interstitial Ir in amorphous LaAlO$_{3}$, q = +2, midgap Fermi level, mean over the most stable site in each supercell by HSE06 on r2SCAN geometries (remark: not checked against measurements; a learned potential made the glass) => solution energy with a gas-phase Ir atom as reference -3.69 eV
initially bare α-quartz SiO2(0001), closed by siloxane bridges, then modified (added HCl: 0.7 per nm²), recoil ejection of Cl from the surface, kick along the outward normal to the Cl atom, which has 1 Cl-Si bond to the surface and is outermost, 1.44 nm² cell at 0 K by HSE06 on r2SCAN geometries (remark: not checked against measurements) => energy required to fully detach neutral Cl without re-optimisation of any atomic positions 5.01 eV
amorphous InGaZnO_x (In/Ga/Zn molar ratio 2/1/2), Ga atom (with a share of the trapped electrons; neighbours O at 1.92, 1.94 and 2.01 Å; nearest metal Zn at 2.49 Å; 1.58 Å from the defect) at an O vacancy (charge 0; the missing O was bonded to 2 In, 1 Ga and 1 Zn; nearest metals Zn at 1.5 Å, Ga at 1.6 Å, In at 2.7 Å, In at 2.7 Å and Zn at 3.2 Å) by LAK ΔSCF on r2SCAN geometries (remark: not checked against measurements; a learned potential made the glass) => Ga 2p XPS binding energy shift vs. the mean over Ga atoms in the defect-free film -0.28 eV
amorphous Ga-Zn-O with Ga:Zn = 2:1, O atom (bonded to 3 Ga; 3.72 Å from the defect) at an O vacancy (charge +2; the missing O was bonded to 2 Ga and 1 Zn; nearest metals Ga at 2.3 Å, Zn at 2.3 Å, Ga at 2.4 Å, Ga at 3.1 Å and Ga at 3.4 Å) by HSE06 on r2SCAN geometries (remark: such values missed their lab check; a learned potential made the glass) => ¹⁷O C_Q 6.14 MHz
free-standing (101) slab of tetragonal (P42/nmc) ZrO$_{2}$ with 6 cation layers, Miller indices w.r.t. a = 3.6, b = 3.6, c = 5.2 Å, 1 by 2 supercell, clean, 1 V_O and 2 La_Zr per 91 Å², dopants in the outermost cation plane by r2SCAN+rVV10 (remark: not checked against measurements) => energy to incorporate lanthanum from hexagonal La$_{2}$O$_{3}$ while expelling monoclinic ZrO$_{2}$ -1.341 eV per La, vacuum-level step change ΔΔE_vac (doped minus undoped, dopant side minus opposite side) -0.67 eV
fluorinated anatase TiO2(001), with 4.7 terminal F per nm², recoil ejection of Ti from the surface, kick along the outward normal to the Ti atom, which has 5 Ti-O bonds to the surface and lies 1.67 Å below the highest atom, 1.28 nm² cell at 0 K, one trajectory after a recoil of 15.93 eV, the departing fragment being the kicked atoms with any ligands that hung on them, less any that have broken away by r2SCAN molecular dynamics => upward displacement of the departing fragment at t = 6.91 fs 0.54 angstrom, upward displacement of the departing fragment at t = 14.71 fs 1.07 angstrom, upward displacement of the departing fragment at t = 22.19 fs 1.51 angstrom, upward displacement of the departing fragment at t = 33.7 fs 2.04 angstrom, upward displacement of the departing fragment at t = 48.89 fs 2.51 angstrom, upward displacement of the departing fragment at t = 65.46 fs 3.04 angstrom
baddeleyite (zirconia), Zr-site Sr (Sr$_\text{Zr}$), total magnetic moment 0 μB for q = 0 and 1 μB for q = -1, metastable configuration at q = 0 by HISS (remark: one charge is never the lowest (negative U); the carrier changes its orbital on the way; from an extrapolated curve; such barriers missed their lab check, and real ones can be far lower) => electron capture barrier E$_{b}$ (classical, CCD, initial charge state q = 0) 0.01 eV, activation barrier for capture of an electron at charge 0, Marcus model 0.01 eV
amorphous InGaZnO_x (In/Ga/Zn molar ratio 4/2/3), In atom (with a share of the trapped electrons; neighbours O at 2.21, 2.25, 2.25 and 2.35 Å; nearest metal In at 2.86 Å; 1.75 Å from the defect) at an O vacancy (charge 0; the missing O was bonded to 2 In and 1 Zn; nearest metals In at 1.8 Å, Zn at 2.0 Å, In at 2.1 Å, In at 3.5 Å and Ga at 3.5 Å) by r2SCAN ΔSCF (remark: not checked against measurements; a learned potential made the glass) => In 3d XPS binding energy shift vs. the mean over In atoms in the defect-free film -0.19 eV
one Cd atom on free-standing monolayer 1H-WSe2 with a vacancy of one W and three of its Se neighbours (cut from the upper face), where it lands from above by r2SCAN+rVV10 (remark: this method missed its lab check) => out-of-plane position relative to the sheet center plane 0.88 angstrom
vacant O site near the interface of Al-doped HfO$_{2}$/SiO$_{2}$ on Si(001), 0.5 Å into the amorphous SiO2 from interface 2, the first interface of SiO2 with HfO2 by TASK (remark: one site in one model; a metastable level in HSE06; includes a wider rearrangement of the stack; the same calculation in HSE06 missed its lab check) => thermodynamic charge-state transition energy (+2/+1) from the top of the silicon valence band 0.67 eV
bare Cu2O(111), surface O atom (bonded to H, and to Si of the adsorbate; 2.0 Å above the adsorbate-free surface's top heavy atom) beside reacted SiH2(NHtBu)2 (split into C8H21N2Si (on Cu and O) and OH (with O from the slab, with no bond to the surface)), coverage 0.81 per nm² by r2SCAN+rVV10 (remark: another termination may be more stable; the surface is metastable, as it has a lower form; includes a rearrangement of the slab; other products may be lower) => r(O-H) 0.98 angstrom, length of the O-Si bond to the adsorbed species 1.63 angstrom
amorphous In-Zn-O with In:Zn = 2:1, In atom (bonded to 5 O; 3.78 Å from the defect) at interstitial H (charge -1; as H on metal; nearest metals Zn at 1.6 Å, Zn at 1.7 Å, In at 2.9 Å, In at 3.3 Å and Zn at 3.6 Å) by LAK on r2SCAN geometries (remark: such values missed their lab check, which had only other elements; a learned potential made the glass; usually not the lowest form at this charge; includes a lasting rearrangement of the glass) => ¹¹⁵In C_Q 152 MHz